First-principles data

When HfO$_6$Sr$_2$Zr (R3m) is calculated with PBE, the m$_e$* is 0.64 m₀.
We ran PBEsol on Na4Sb4Se7S (R3m) and found that its m$_e$* is 0.17 m₀.
When HfO$_8$SnTi$_2$ (P3m1) is calculated with PBEsol (remark: doubtful), the m$_e$* is 4.38 m₀.
We ran LDA on AsNbO$_{10}$Sb$_2$ (Amm2) and found that its m$_e$* is 0.44 m₀.
When GeN$_4$O$_2$Si$_2$Ti (P1) is calculated with r2SCAN+rVV10 (remark: doubtful), the m$_e$* is 1.56 m₀.
When BaO$_6$ScSrTa (F$\bar{4}$3m) is calculated with r2SCAN, the m$_e$* is 0.58 m₀.
We ran LDA on ordered In$_{0.5}$Ga$_{0.5}$N (Pmc2$_1$) and found that its m$_e$* is 0.09 m₀.
When a 2D slab of hexagonal molybdenum(IV) telluride (2 monolayers) is calculated with rVV10 (remark: doubtful), the m$_e$* is 0.58 m₀.
When ordered In$_{0.5}$Ga$_{0.5}$Se (P6$_3$mc) is calculated with PBE+D3(BJ), the m$_e$* is 0.08 m₀.
We ran WC on GeInO$_7$ScSi (P1) and found that its m$_e$* is 0.42 m₀.
When HfS$_5$Se$_3$Sn$_3$ (Cm) is calculated with LDA (remark: doubtful: the gap is so narrow that the bands may be inverted), the m$_e$* is 0.59 m₀.
We ran r2SCAN+D3(BJ) on BiSbTe3 (C2/m) and found that its m$_e$* is 0.12 m₀.
When WMoS2Se2 (Pm) is calculated with LDA (remark: doubtful), the m$_e$* is 0.56 m₀.
When BaIn$_2$O$_5$Sr (Cm) is calculated with PBE, the m$_e$* is 0.27 m₀.
We ran r2SCAN on Mg$_2$O$_4$SnZn (Cmmm) (remark: doubtful: the gap is so narrow that the bands may be inverted) and found that its m$_e$* is 0.41 m₀.
When ClCsITl (P4mm) is calculated with PBE (remark: doubtful), the m$_e$* is 0.41 m₀.
We ran MS2 on BaO$_6$PbSnTi (F$\bar{4}$3m) (remark: doubtful) and found that its m$_e$* is 0.69 m₀.
We ran PBEsol on NaCuHgI4 (P222) and found that its m$_e$* is 0.42 m₀.
When Al$_2$B$_3$GaN$_6$ (Cm) is calculated with mBJ (remark: doubtful), the m$_e$* is 0.47 m₀.
We ran PBE on CdPbSe$_2$ (Pmn2$_1$) (remark: doubtful) and found that its m$_e$* is 0.25 m₀.
We ran LDA on Cs2CdHgCl6 (Fm-3m) and found that its m$_e$* is 0.19 m₀.
When Ag$_2$I$_4$InTl (I422) is calculated with PBEsol, the m$_e$* is 0.38 m₀.
When ordered Mo$_{0.75}$W$_{0.25}$O$_2$ (P$\bar{6}$m2) is calculated with PBE+D3(BJ), the m$_e$* is 0.65 m₀.
We ran r2SCAN on GeO$_8$Si$_2$Sn (P1) and found that its m$_e$* is 0.66 m₀.